Calculated properties

| crystal | symmetry | system | functional | result |
|---|---|---|---|---|
| Sr3Cu2Zn2As4 | P-3m1 | - | r2SCAN | bulk modulus 63 GPa |
| Ag1 Mg2 Sn2 | #65 | Sn-119 Moessbauer spectrometry | r2SCAN | isomer shift against CaSnO3 or SnO2 (Sn) 2.61 mm/s; quadrupole splitting (Sn) -0.19 mm/s; field gradient Vzz (Sn) 2.27 ×10²¹ V/m²; field gradient's asymmetry (Sn) 0.18 |
| F1 O1 Ti1 | #10 | - | HSE06 | computed band gap 1.23 eV |
| Ba8 Bi5 Pd1 | #82 | - | r²SCAN+rVV10 | plasma frequency 1.15 eV; rms Fermi velocity 1.53 ×10⁵ m/s; resistivity times mean free path 61.7 ×10⁻¹⁶ Ω m²; lowest plasma frequency 1.10 eV; highest plasma frequency 1.17 eV; resistivity times mean free path along best axis 59.8 ×10⁻¹⁶ Ω m² |
| Ag1 Mg2 Zn3 | #166 | - | r2SCAN | states at the Fermi level per eV per atom of its element (Ag 4d) 0.029; states at the Fermi level per eV per atom of its element (Zn 3d) 0.005 |
| C26H38N6Ni | #12 | - | r²SCAN+rVV10 | electron effective mass 12.00 electron masses |
| F8 In1 Ti2 | #71 | - | HSE06 | computed gap of one spin 3.85 eV |
| Ni3FeTe4 | P-43m | - | r2SCAN | computed band gap 0.00 eV |